First-principles data

a Si dangling bond (backed by three Si) near the interface of HfO2 on Si(001), 0.7 Å into the Si from interface 2, the lower (001) face of Si against HfO2, total charge 0, reaction: Si• + H2O → Si-OH + H / DFT-r2SCAN (remark: one path at one site in one model; the released atom ends up bonded, not free; an end point may not be fully relaxed; more than one step, with one saddle converged; not checked against measurements) / energy of the transition state relative to the neutral dangling bond alone and H2O in the gas -0.45 eV
Si–N bond cleavage in the silicon nitride cluster model Si(OH)₃-NH₂ by HF with H₃PO₄ in aqueous solution, extra explicit H2O: 3, etchant: 1 mol/L, preassociated, mechanism: associative / ωB97M-V/SMD//B3LYP-D4 (remark: this method missed its lab check; the change with temperature is unreliable; ωB97M-V's Si-N barriers are far below those from measured etch rates) / Gibbs energy barrier at 80 °C (largest rise from the reactants or any minimum reached first) 23.8 kJ/mol / log10 of the Eyring rate per bond in s⁻¹ (80 °C, 1 mol/L of preassociated etchant) 9.3 / Gibbs energy barrier at 160 °C (largest rise from the reactants or any minimum reached first) 29.8 kJ/mol / log10 of the Eyring rate per bond in s⁻¹ (160 °C, 1 mol/L of preassociated etchant) 9.4
Si-terminated CoSi₂(111) with one Si atom in the surface plane replaced by C / RPBE on rescaled rev-vdW-DF2 geometries (remark: the same calculation in rev-vdW-DF2 missed its lab check on pure metals; the thin clean slab is slightly more stable with its upper planes slid; reference state: a whole plane shifted sideways, so it may depend on the slab's size) / segregation energy (from the like site 6.1 Å deep, negative if this site is favored) -0.59 eV
bare Cu(111), reaction C6H13S* + H2 → HexSH + H* at a full inhibitor layer of hexanethiol (bound by HexSH → C6H13S* + ½ H2; 6.1 per nm²), 1.48 nm² cell / RPBE//r²SCAN+rVV10 (remark: r2SCAN+rVV10 missed its lab check on layers' densities and losses) / reaction energy (from the separated reactants to the adsorbed products) 0.86 eV / reaction energy (from the separated reactants to the separated products) -1.00 eV / desorption energy of the gaseous product -1.86 eV
α-cristobalite SiO2(101) with 4.9 single silanols per nm², etch step (*O)3SiCl + HF(g) → (*O)2SiClF + *OH (HF breaking the Si-O back bond), 1.63 nm² cell / transition-state theory on HSE06-D3(BJ)//r²SCAN+rVV10 (remark: r2SCAN+rVV10 missed its lab check on barriers) / log10 of the rate of crossing the barrier in s⁻¹ (from the gas at 1 Torr, per free site, 25 °C) -15.1 / log10 of the rate of crossing the barrier in s⁻¹ (from the gas at 1 Torr, per free site, 250 °C) -7.6 / log10 of the rate of crossing the barrier in s⁻¹ (from the gas at 1 Torr, per free site, 600 °C) -3.6 / log10 of the rate constant of crossing the barrier in s⁻¹ (from the adsorbed state, 25 °C) -14.4 / log10 of the rate constant of crossing the barrier in s⁻¹ (from the adsorbed state, 250 °C) -2.9 / log10 of the rate constant of crossing the barrier in s⁻¹ (from the adsorbed state, 600 °C) 3.1
one added water molecule (whole or as two hydroxyls) in amorphous In-Ga-Zn oxide (In:Ga:Zn = 3:2:1), Fermi level at the conduction band minimum, against water vapour / HISS (remark: a learned potential made the glass; not checked against measurements, and a related check on crystals missed; without dispersion) / standard deviation over sites beside voids of the formation energy (charge 0, as two hydroxyls) 0.48 eV / standard deviation over sites beside voids of the formation energy (charge 0, as a whole molecule) 0.27 eV
Si(110)-H surface, reaction GaCl3(g) + H* → GaCl2* + HCl(g) (exchange with a surface group; the two bonds swap partners) at a surface Si atom, surface cell area 1.25 nm² / r²SCAN+rVV10 (remark: other bonds change too) / Ga-Si distance at the transition state (a bond that the reaction forms) 2.48 Å / Cl-H distance at the transition state (a bond that the reaction forms) 1.77 Å / Si-H distance at the transition state (a bond that the reaction breaks) 1.82 Å / Ga-Cl distance at the transition state (a bond that the reaction breaks) 2.32 Å / lower bound on the transition state's imaginary frequency 725 cm-1
the gas-phase dissociation GeCl2(thf) → GeCl2 + THF, thf: tetrahydrofuran / r²SCAN-D4//ωB97X-D3(BJ) (remark: not checked against measurements) / bond dissociation energy at 0 K 0.82 eV
gaseous WI3, 10 Pa in N₂ carrier gas at 100 Pa / unimolecular rate theory on r²SCAN-D4//PBE0-D3(BJ) (remark: the same calculation in ωB97M-V missed its lab check on main-group rates) / log10 of an upper bound on the total one-step unimolecular decomposition rate in s⁻¹ (100 °C) -27.1 / log10 of an upper bound on the total one-step unimolecular decomposition rate in s⁻¹ (200 °C) -18.8 / log10 of an upper bound on the total one-step unimolecular decomposition rate in s⁻¹ (300 °C) -13.5 / log10 of an upper bound on the total one-step unimolecular decomposition rate in s⁻¹ (400 °C) -9.8
interstitial Cu atom in a-SiOₓ (x = 1.5), in charge state +1, E_F = (E_VBM + E_CBM)/2, averaged over the most favourable site per cell / PBEsol on r²SCAN geometries (remark: not checked against measurements; the glass is a bond-switching model; the glass settled further in some cells) / solution energy (against bulk Cu) 2.43 eV / solution energy (against a free Cu atom) -1.65 eV
oxidative addition RhCl(CO)₂(g) + H₂(g) → RhH₂Cl(CO)₂(g) / ωB97X-D3(BJ) / Hirshfeld charge on the Rh in the first reactant 0.27 e / H-H distance (reacting bond in the second reactant) 0.76 Å / H-H Mayer bond order (reacting bond in the second reactant) 1.00
SrF(H₂O)₇⁺ (aq), distorted square antiprismatic, singlet / ωB97M-V/SMD//B3LYP-D4 with no outer waters / Wiberg bond order from Sr to F 0.06 / lowest Wiberg bond order from Sr to water 0.03 / highest Wiberg bond order from Sr to water 0.05
gas-phase reaction Pt(MeCp)(CH3)3 → Pt(CH3)3 + MeCp / RPBE//PBE0-D3(BJ) (remark: not checked against measurements) / reaction enthalpy at 298 K 200.3 kJ/mol
gaseous S(OH)2, name: dihydroxosulfur / ωB97M-V//ωB97X-D3(BJ) / S 3p share of the orbital emptied by vertical ionization 81 % / O 2p share of the orbital emptied by vertical ionization 14 % / root-mean-square radius of the orbital emptied by vertical ionization 1.4 Å
TiN(111) with a full monolayer of O at the next-layer N lattice sites and 1/3 ML H bonded to O, reaction O-H* + MoO2Cl2 → O-MoO2Cl* + HCl at a full inhibitor layer of trimethoxy(propyl)silane (bound by Si(nPr)(OMe)3 + H* → SiC5H13O2* + CH4O; 1.8 per nm²), less one molecule per cell,, 1.62 nm² surface unit cell / optB88-vdW//r²SCAN+rVV10 (remark: not checked against measurements; from a constrained structure, not a true saddle; the products lie above the transition state) / transition-state energy (relative to the separated reactants) -0.73 eV / shift of the transition-state energy by the inhibitor (inhibited less uninhibited surface, each at its best site) -0.37 eV
WC in P6̄m2, WC-type, (101̄0)[1̄21̄0] shear, other stress components relaxed / DFT-r2SCAN / lowest phonon frequency (over a small supercell's wavevectors without the translations, negative if imaginary, at 24.5% shear strain) 3.63 THz